Computed values

Formula & Symmetry & Case & Method & Remark & Result \\
\hline
Zn3PdAg & C2/c & at 7.5 GPa & PBEsol & - & lowest zone-center optical phonon frequency (negative if imaginary) 53.60 cm⁻¹ \\
Hf$_3$Ge$_3$N$_8$ & R-3m, no. 166 & -3% biaxial strain in the (11-20) plane & PBEsol & without LO-TO splitting & highest-frequency Γ mode without LO–TO splitting 874 cm⁻¹ \\
LaMg$_3$ & P6$_3$/mmc, no. 194 & - & r²SCAN & - & ρ$_{ab}$ (phonon-limited, 300 K) 125.9 micro-ohm cm; c-axis resistivity due to electron-phonon scattering at 300 K 86.91 micro-ohm cm; λ$_e$-ph 0.564; electronic MFP λ$_e$ (T = 300 K) 2.331 nm \\
MgTiAuPt & F-43m, no. 216 & - & OFR2 & - & V/N 16.1 Å³/atom \\
MgBe$_3$Se$_4$ & P-43m, no. 215 & - & LDA & - & harmonic average of the effective mass of holes over crystal directions 0.425 m_0; Hill shear modulus 35.91 GPa; Young's modulus (Voigt–Reuss–Hill average) 92.64 GPa; largest normal-mode wavenumber at the simulation cell's Brillouin-zone center 549.4 cm⁻¹; energy relative to the composition-weighted average of MgSe and BeSe in their F-43m forms 73.66 meV per atom; Poisson's ratio from the Hill-averaged bulk and shear moduli 0.290 \\
La$_3$ScS$_4$ & Cmmm, no. 65 & - & r²SCAN & - & V/N 23.6 Å³/atom \\
Cu$_2$InGaS$_4$ & I-4, no. 82 & - & PBEsol & without LO-TO splitting & highest-frequency Γ mode without LO–TO splitting 339 cm⁻¹ \\
fluorite-type PtSn$_2$ & - & +2.4% biaxial strain in the (110) plane & HSE06 & without LO-TO splitting & highest-frequency Γ mode without LO–TO splitting 146 cm⁻¹ \\